Computed values

WRuPtNi [Pmmm] | r²SCAN-L (remark: doubtful: it includes the strain energy of another functional's geometry) | WRu2Ni–WPt2Ni mixing energy (P4/mmm endmembers as reference) -69.01 meV/atom